Calculated properties

Al₃Sc in Pm3̄m, off-center Ni_Sc; RPBE (remark: not checked against measurements); formation energy relative to that of Ni's most stable site (extreme Al-rich limit, where a native defect costs no energy) 0.00 eV; formation energy relative to that of Ni's most stable site (extreme Sc-rich limit, where a native defect costs no energy) 2.73 eV; formation energy relative to that of Ni's most stable site (chemical potentials midway between their two extremes) 1.25 eV
2H-WSe₂, Hf_W; HSE; zero phonon line (hole capture at charge -2) 0.76 eV; relaxation energy (hole capture at charge -2) 0.02 eV; emission peak if radiative (hole capture at charge -2) 0.74 eV; emission width at 300 K (hole capture at charge -2) 0.08 eV
O-covered Al(110) at a coverage of 6.7 O atoms/nm², starting from the clean surface, reaction O(g) → O(surface), 0.90 nm^2 surface supercell; RPBE//r2SCAN+rVV10 (remark: r2SCAN+rVV10 missed its lab check; a rebuilt layer, which a real surface needn't reach); mean reaction energy (from zero up to this coverage) -6.98 eV
zinc blende BN, V_N, q = +3; r²SCAN (remark: a lower structure may have been missed; this charge state may not be the stable one); distance from the vacant site to B (the 4 nearest B) 1.92 Å
amorphous Si2N2O, reaction Si-O + HF → Si-F + H-O of one molecule with one Si-O bond, lowest found in a search over such bonds; r2SCAN+rVV10 (remark: barely checked against measurements; a learned potential made the glass; probably about 0.2 eV too low, to judge by coupled cluster on molecules; the molecule may have easier ways to react; the attacked bond doesn't fully break); transition-state energy (relative to the free gas and the empty glass) 0.01 eV
C at the Σ13(431)[1̄11] symmetric tilt GB in bcc Mo, interstitial, 3.95 solute atoms/nm²; r²SCAN (remark: the solute changed the boundary's structure); shortest C-Mo distance 2.17 Å; shortest C-C distance 2.73 Å; Bader charge of the C solute -1.38 e; expansion normal to the boundary, relative to the clean one 0.05 Å
4-formula-unit SrTiO₃ perovskite supercell with 1 Hf substituted for Ti, fully strained epitaxial (110) film on SrRuO₃, P1 phase; r2SCAN+rVV10 (remark: not checked against measurements; for one orientation of the dopants); largest displacement of O from its ideal site 0.34 Å
substrate-free HfO₂ film 8 cation layers thick, cut parallel to the (101) plane of the tetragonal P42/nmc crystal, 4 O removed from each face of the 45 Å² slab cell with 2 F added for each one, indexed using cell edges of 3.6, 3.6 and 5.2 Å; r2SCAN+rVV10 (remark: not checked against measurements; it may have no barrier to the lower form; only metastable); surface energy (mean of both faces, relative to the crystal and free HF and H2O at 0 K) -0.95 J/m2; energy relative to the bulk monoclinic (P21/c) phase and free HF and H2O at 0 K -38.1 meV per cation; energy change from the bare film (per O replaced by 2 F, taking up HF and giving off H2O, negative if favorable) -1.750 eV; energy above the lowest structure found for this film 54 meV per cation; magnitude of the difference between its faces' vacuum levels 0.16 eV; change in ionisation energy from the bare film (from the bulk band edge, mean of both faces) 0.54 eV
amorphous oxide of In and Zn in the atomic ratio 1:1, In atom (bonded to 6 O at 2.13 to 2.50 Å), melt-quench model no. 1, without defects; HSE06 on r2SCAN geometries (remark: such values missed their lab check, which had only other elements; a learned potential made the glass); quadrupole coupling C_Q of ¹¹⁵In -136 MHz
the reaction CH3CH2CH2CH3* → CH3CH2CH2CH2* + H* on Al/Rh-terminated RhAl(110); optB88-vdW//rev-vdW-DF2 (remark: not checked against measurements); reaction energy (each species adsorbed separately) 0.38 eV
HCl adsorbed on Ir(111) precovered with 5.8 O per nm², 1.03 nm² cell; RPBE//rev-vdW-DF2 (remark: the same calculation in rev-vdW-DF2 missed its lab check on clean surfaces; an adsorbed state may be short-lived); adsorption energy (negative if bound) 0.09 eV; change in adsorption energy from the clean surface (positive if weaker) -0.13 eV
rutile TiO₂–SiO₂ with (100) superlattice ordering, alternating 7 and 1 cation planes, zero stress, space group P2/m, ideal rutile axes; GGA-PBEsol (remark: the same calculation in r2SCAN+rVV10 missed its lab check; undoped rutile TiO2 comes out much too soft); soft-mode frequency along a 119 cm-1; soft-mode frequency along b 140 cm-1; soft-mode frequency along c 67 cm-1; soft-mode share of the ionic permittivity along a 0.22; soft-mode share of the ionic permittivity along b 0.19; soft-mode share of the ionic permittivity along c 0.11
InGaZnO₄ in P2/m, nearest-neighbor V_In–N_O pair, Ga and Zn ordered in rows, charge 0, spin 1, on the In site with 6 O at a mean 2.19 Å and the O site with 1 Ga and 3 In at a mean 2.15 Å, about C1 symmetry, nucleus: O with 1 Zn at 2.02 Å and 3 In at 2.13 to 2.17 Å, 2.97 Å from the atom with the most spin; r2SCAN on HSE06 geometries; quadrupole coupling eQVzz/h of ¹⁷O 0.76 MHz; net spin on the atom (in its Voronoi cell) 0.034 electrons
Pt5Al3 in Pbam; r2SCAN+rVV10//rev-vdW-DF2; harmonic enthalpy of formation at 298 K -0.944 eV/atom
single Ta atom on free-standing monolayer 1H-WSe₂ with a V_WSe6 vacancy complex (one W and its six Se neighbours missing), saddle-point geometry for through-sheet diffusion; r2SCAN+rVV10; distance from the sheet's mid-plane 0.43 Å; Bader charge of Ta 0.87 e; Hirshfeld moment of Ta 0.18 μB; net spin moment 1 μB; shortest Ta-W distance 2.93 Å; deformation energy of the sheet 1.71 eV
amorphous In-Ga-Zn oxide (In:Ga:Zn = 1:4:1), O atom (bonded to 3 Ga; to 3 Ga and 1 Zn without the defect; 3.98 Å from the defect) at an O vacancy holding one H (charge -1; as H on metal; the missing O was bonded to 3 Ga; nearest metals Ga at 1.8 Å, Ga at 2.0 Å, Ga at 2.3 Å, In at 2.8 Å and Ga at 2.9 Å); r²SCAN (remark: such values missed their lab check; a learned potential made the glass; metals trap two of the electrons, and in HSE06 such forms are almost never as stable as charge +1; includes a lasting rearrangement of the glass); quadrupole coupling C_Q of ¹⁷O 3.23 MHz; field-gradient asymmetry η 0.12
amorphous oxide of In and Zn in the atomic ratio 1:3, In atom (bonded to 6 O; 2.61 Å from the defect) at interstitial H (charge -1; as a hydroxyl; nearest metals Zn at 2.0 Å, Zn at 2.2 Å, Zn at 2.6 Å, In at 2.6 Å and Zn at 2.7 Å); HSE06 on r2SCAN geometries (remark: such values missed their lab check, which had only other elements; a learned potential made the glass; it may ionize in a larger cell; metals trap two of the electrons, and in HSE06 such forms are almost never as stable as charge +1); quadrupole coupling C_Q of ¹¹⁵In 183 MHz
[In(NH₂OH)₂(H₂O)₄]³⁺ + NH₂OH ⇌ [In(NH₂OH)₃(H₂O)₃]³⁺ + H₂O in water, ligand, in any protonation state: hydroxylamine; LC-ωPBE-D3(BJ)/SMD//B3LYP-D4 with no outer waters (remark: the same calculation in ωB97M-V/SMD missed its lab check; the method's mean absolute error on like measurements is 8.8 log units); log10 of the binding constant at 25 °C 3.6
the reaction MoO2Cl2* + SiCl3* → MoO2Cl* + SiCl4* on Si-terminated tetragonal MoSi2(112); RPBE//rev-vdW-DF2 (remark: this method puts whole depositions too far uphill; the surface itself rearranges); reaction energy (each species adsorbed separately) 0.01 eV
gas-phase dissociation BF3(thf) → BF3 + THF, thf: tetrahydrofuran; B2GP-PLYP-D3(BJ)//ωB97X-D3(BJ) (remark: not checked against measurements); bond dissociation energy at 0 K 0.71 eV
the aqueous cleavage of the Ge-Sn bond of GeH3-SnH3 (a cluster model of GeSn) by HF, 3 further explicit waters, etchant at 1 mol/L, direct path with no adduct; ωB97M-V/SMD//B3LYP-D4 (remark: this method missed its lab check; the change with temperature is unreliable); Gibbs energy barrier at 80 °C (largest rise from the reactants or any minimum reached first) 152.1 kJ/mol; log10 of the Eyring rate per bond in s⁻¹ (80 °C, 1 mol/L of etchant) -9.6
Pt₂Al₃ in P3̄m1, Pt randomly substituted for Al, Al-site fraction 10%, overall site fraction 6.0/100, no phonons, direction-averaged; PBEsol + Kubo-Greenwood (remark: not checked against measurements; spin-orbit coupling, which is left out, would probably raise it); residual resistivity 66.1 μΩ cm; residual resistivity per defect concentration 11 μΩ cm per % of sites
3C-SiC in F4̄3m, Cu_Si, lowest-energy configuration for each charge state; DD-r2SCAN (remark: the spin is unsure; not checked against measurements); lowest principal value of the elastic dipole (positive if it expands the crystal) (charge -1, Fermi level at the valence band top) 3.0 eV; middle principal value of the elastic dipole (positive if it expands the crystal) (charge -1, Fermi level at the valence band top) 3.0 eV; highest principal value of the elastic dipole (positive if it expands the crystal) (charge -1, Fermi level at the valence band top) 10.8 eV
ligand exchange reaction [Ga(H₂O)₆]³⁺ + C₆H₅O⁻ → [Ga(C₆H₅O)(H₂O)₅]²⁺ + H₂O in water, ligand, in any protonation state: phenolate; ωB97M-V/SMD//B3LYP-D4 with 12 explicit outer waters plus a DLPNO-CCSD(T) correction found without them (remark: the same calculation in ωB97M-V/SMD missed its lab check; the method's mean absolute error on like measurements is 2.3 log units); log10 of the binding constant at 25 °C 6.5